{"compound": "GaMe3 adsorbed on β-Si3N4(0001) with 6.0 F and 6.0 NH per nm²", "system": "coverage 0.67 per nm², intact", "method": "r2SCAN+rVV10", "remark": "not checked against measurements", "E_slab+ads − E_slab − E_ads,free [eV]": -0.56}
{"compound": "a-InGaZnO₄ (low density, 5.24 g/cc)", "system": "O atom (bonded to 2 Ga and 1 Zn; 3.32 Å from the defect) at an O vacancy (charge +2; the missing O was bonded to 2 In and 1 Zn; nearest metals In at 2.0 Å, In at 2.1 Å, Zn at 2.3 Å, Ga at 3.1 Å and Zn at 3.2 Å)", "method": "LAK on r2SCAN geometries", "remark": "such values missed their lab check; a learned potential made the glass; includes a lasting rearrangement of the glass", "¹⁷O quadrupole coupling C_Q (eQV_zz/h) [MHz]": 4.43}
{"compound": "3C-SiC", "space_group": "F-43m", "system": "vacancy of Si, 3C polytype, charge +1, spin 1/2, about C2v symmetry, nucleus: C with 4 Si at 1.89 to 1.90 Å, 2.94 Å from the atom with the most spin, mean of 4 alike", "method": "r2SCAN on HSE06 geometries", "remark": "a lower, rearranged state exists; the state is in doubt; may be spin-contaminated; in a test radical the isotropic part was over 25% off the all-electron value", "¹³C Fermi contact term a [MHz]": 18.0, "axial component b of the carbon-13 hyperfine tensor (A∥ = a + 2b) [MHz]": 4.14}
{"compound": "single Mo impurity atom in H-free SiOC glass with 9% C", "system": "charge +1, mean over cells", "method": "r2SCAN+rVV10 on r2SCAN geometries", "remark": "not checked against measurements; the glass is a bond-switching model; a lower path may be missing", "migration barrier over 10 Å from the lowest-energy site [eV]": 2.21}